HINa<sub>2</sub> (P4/nmm, No. 129) / r2SCAN / energy spacing of the two uppermost valence bands: 0.05 eV
BrCl<sub>3</sub>H<sub>2</sub>Y<sub>2</sub> (P3m1, No. 156) / r2SCAN+rVV10 / mean atoms-in-molecules (AIM) charge on Y: 2.06 e / mean atoms-in-molecules (AIM) charge on H: -0.63 e / mean atoms-in-molecules (AIM) charge on Br: -0.67 e / mean atoms-in-molecules (AIM) charge on Cl: -0.73 e
Cl<sub>6</sub>Cs<sub>2</sub>SrZn (Fm-3m, No. 225) / r2SCAN+rVV10 shifted to the HSE06 gap / zero-frequency electronic refractive index: 1.71 / electronic contribution to the dielectric constant: 2.94 / RI at 589 nm: 1.74 / V-number: 46 / photon energy at which the direct absorption coefficient reaches 1 μm⁻¹: 6.17 eV / theoretical optical absorption onset relative to E<sub>g</sub>: 0.31 eV
IrTi<sub>2</sub>V (P4/mmm, No. 123) / r2SCAN / mean Bader basin volume V<sub>Bader</sub> of Ti: 10.5 Å^3 / mean Bader basin volume V<sub>Bader</sub> of V: 16.6 Å^3 / mean Bader basin volume V<sub>Bader</sub> of Ir: 22.5 Å^3
Al<sub>3</sub>AuRh<sub>2</sub> (P4/mmm, No. 123) / r2SCAN / elastic shear modulus: 74.0 GPa / modulus of elasticity: 196 GPa / Poisson ratio: 0.32 / calculated density: 9.46 g/cm^3 / bulk modulus B: 182 GPa / elastic anisotropy index Aᵁ: 0.37
AlLaMg<sub>11</sub> (C2/m, No. 12) / r2SCAN / mean atoms-in-molecules (AIM) charge on La: 1.11 e / mean atoms-in-molecules (AIM) charge on Mg: 0.76 e / mean atoms-in-molecules (AIM) charge on Al: -5.04 e
CdFrNdSe<sub>3</sub> (Cmcm, No. 63) / r2SCAN+rVV10 / volume per atom: 33 Å³/atom
As<sub>3</sub>La<sub>6</sub>PS<sub>2</sub> (C2/m, No. 12) / r2SCAN+rVV10 / Fermi-level DOS projected onto La 5d orbitals (per eV per La atom): 0.46 / Fermi-level DOS projected onto La 4f orbitals (per eV per La atom): 0.070 / Fermi-level DOS projected onto As 4s orbitals (per eV per As atom): 0.001 / Fermi-level DOS projected onto As 4p orbitals (per eV per As atom): 0.071 / Fermi-level DOS projected onto P 3p orbitals (per eV per P atom): 0.068 / Fermi-level DOS projected onto S 3p orbitals (per eV per S atom): 0.043
sodium aluminum molybdate (P-3m1, No. 164) / r2SCAN / NN Mo–O separation: 1.72 Å / NN Al–O separation: 1.88 Å / NN Na–O separation: 2.51 Å
CoFe<sub>7</sub> (Immm, No. 71) / r2SCAN / mean Bader basin volume V<sub>Bader</sub> of Fe: 11.5 Å^3 / mean Bader basin volume V<sub>Bader</sub> of Co: 12.0 Å^3
Sc3CoAl3Sn2 (P-62m) / r2SCAN / electronic DOS at the Fermi energy: 0.32 per eV per atom
AgCl<sub>6</sub>Fr<sub>2</sub>Ga (Fm-3m, No. 225) / r2SCAN+rVV10 / NN Ga–Cl separation: 2.40 Å / NN Ag–Cl separation: 2.73 Å / NN Fr–Cl separation: 3.63 Å
AuCa<sub>2</sub>N (R-3m, No. 166) / r2SCAN / elastic stiffness C11: 110 GPa / elastic stiffness C12: 36.0 GPa / elastic stiffness C13: 37.6 GPa / elastic stiffness C33: 108 GPa / elastic stiffness C44: 32.7 GPa / elastic stiffness C14: 10.0 GPa
Mg4Ir3Zn (I4/mmm) / r2SCAN / volume per atom: 15 Å³/atom
Ca2ScNbO6 (P21/c) / r2SCAN + SOC / electronic band gap at the r2SCAN+SOC level: 3.82 eV
Au<sub>12</sub>Sr<sub>2</sub>Zn<sub>5</sub> (R-3m, No. 166) / r2SCAN / interband imaginary permittivity ε″ at 0.5 eV: 113 / interband imaginary permittivity ε″ at 0.75 eV: 75 / interband imaginary permittivity ε″ at 1 eV: 43 / interband imaginary permittivity ε″ at 1.25 eV: 32 / interband imaginary permittivity ε″ at 1.5 eV: 20 / interband imaginary permittivity ε″ at 2 eV: 9.1
K2As (R-3m) / HSE06 / theoretical minimum direct band gap: 0.67 eV / theoretical electronic band gap E<sub>g</sub> with SOC included: 0.46 eV
LiGe (I41/a) / r2SCAN / bulk modulus B: 45 GPa
AsCa<sub>2</sub>Pd<sub>3</sub> (R-3m, No. 166) / r2SCAN / plasma frequency: 4.74 eV / r.m.s. Fermi speed: 6.42 ×10⁵ m/s / bulk resistivity × electron mean free path: 15.3 ×10⁻¹⁶ Ω m² / lowest Drude plasma frequency: 3.92 eV / maximum plasma energy ħω_p: 6.06 eV / resistivity × MFP along the best axis: 10.5 ×10⁻¹⁶ Ω m²
AuIr<sub>2</sub>Y<sub>4</sub> (R-3m, No. 166) / r2SCAN / spectral width of the indefinite-permittivity range: 0.00 eV / average interband ε₂ between 800 and 2500 nm: 24
C<sub>13</sub>H<sub>13</sub>NO<sub>3</sub> (P-1, No. 2) / r2SCAN+rVV10 / per-atom electron population of the occupied C(2p) states: 2.7 / centroid of the occupied C 2p PDOS (E<sub>VBM</sub> = 0): -4.92 eV / per-atom electron population of the occupied H(1s) states: 0.7 / centroid of the occupied H 1s PDOS (E<sub>VBM</sub> = 0): -5.39 eV / per-atom electron population of the occupied O(2p) states: 4.5 / centroid of the occupied O 2p PDOS (E<sub>VBM</sub> = 0): -3.81 eV
K3Ce3PaS8 (R-3m) / r2SCAN+rVV10 shifted to the HSE06 gap / zero-frequency electronic refractive index: 2.12 / electronic contribution to the dielectric constant: 4.51 / RI at 589 nm: 2.37 / long-wavelength refractive-index anisotropy: 0.191 / 589 nm birefringence: 0.455 / photon energy at which the direct absorption coefficient reaches 1 μm⁻¹: 1.83 eV
K3Sc2NpTe6 (C2/m) / r2SCAN+rVV10 / principal EFG component V<sub>zz</sub> at the Sc site: -0.167 ×10²¹ V/m² / EFG asymmetry parameter η at the Sc site: 0.75 / magnitude of the Sc quadrupole coupling constant: 0.886 MHz / highest Sc NQR frequency: 0.179 MHz
MgMn2O4 (I41/a) / r2SCAN+U / in-plane electron effective mass m*<sub>ab</sub>: 1.6 m_0 / electron effective mass along c: 1.8 m_0
Ba2Pd3In (R-3m) / r2SCAN / ρλ product along the least favorable axis: 22.0 ×10⁻¹⁶ Ω m²
AgKTe<sub>3</sub>Zr (P2<sub>1</sub>/m, No. 11) / r2SCAN+rVV10 / energy spacing of the two uppermost valence bands: 0.22 eV
alpha-dysprosium pyrosilicate / r2SCAN / NN Si–O separation: 1.59 Å / NN Dy–O separation: 2.19 Å
VWO4 (Pna21) / r2SCAN+U / magnetization M: 0.5 μB per atom
Cu<sub>6</sub>ScTi<sub>2</sub> (R-3m, No. 166) / r2SCAN / elastic stiffness C11: 235 GPa / elastic stiffness C12: 121 GPa / elastic stiffness C13: 75.9 GPa / elastic stiffness C33: 162 GPa / elastic stiffness C44: 35.3 GPa / elastic stiffness C14: 1.4 GPa
ZnGeF6 (R-3) / r2SCAN / mean atoms-in-molecules (AIM) charge on Zn: 1.58 e / mean atoms-in-molecules (AIM) charge on Ge: 2.83 e / mean atoms-in-molecules (AIM) charge on F: -0.74 e
orthorhombic EuNpN3 (Imma) / r2SCAN / volume per atom: 14 Å³/atom
CsLaO<sub>2</sub> (P6<sub>3</sub>/mmc, No. 194) / r2SCAN / m<sub>h</sub> (∥ ab): 2.6 m_0 / hole mass parallel to the c-axis: 2.7 m_0